First-principles data

Formula  Space group  System  Method  Remark  Result  measured
Sr2Ga2O5  Pbca  (100) surface  DFT-r2SCAN  -  ionization potential 4.87 eV  -
(2 1 0)-oriented orthorhombic HfN2Zn surface  Pna21, No. 33  -  DFT-r2SCAN  perhaps lowered by a distortion  surface energy 1.77 J/m²  -
Ba3Au4Ga4  Immm  -  DFT-r2SCAN  -  density 8.64 g/cm³; energy above competing phases 39 meV/atom; cohesive energy 3.49 eV/atom; states at Fermi level 0.62 per eV per atom  -
orthorhombic rhenium dioxide trifluoride (ReO2F3)  Cmce, No. 64  (0 0 1)-oriented surface  r²SCAN+rVV10  -  surface energy 0.10 J/m²  -
monoclinic yttrium carbodiimide (Y2(CN2)3)  C2/m, No. 12  Cu at an interstitial site  DFT-r2SCAN  -  change of the cell's net moment with one Cu atom added 0.00 μB  -
tetragonal ordered AgGa0.5Al0.5Te2  I-4, No. 82  -  DFT-HSE06  -  net moment 0.00 μB per atom  -
LiAuGa  P-6m2  -  DFT-r2SCAN  -  net moment 0.00 μB per atom  -
tetragonal FeNi4  I4/m, No. 87  -  DFT-r2SCAN  -  density 8.97 g/cm³; energy above competing phases 44 meV/atom; cohesive energy 4.70 eV/atom; states at Fermi level 0.99 per eV per atom  Fe0.2Ni0.8 (alloy, fcc, Fm-3m): density 8.65 g/cm³ (298 K)
W2N  I41/amd  -  r²SCAN+rVV10  -  bulk modulus 374 GPa  -
cubic SrZr63  Im-3m, No. 229  -  DFT-r2SCAN  -  volume 23.4 Å³ per atom  -
CsCl-type MgRh  -  -  r²SCAN+rVV10  -  net moment 0.00 μB per atom  -
hexagonal Ge3Rh2  P63/mmc, No. 194  -  DFT-r2SCAN  -  volume 16.4 Å³ per atom  -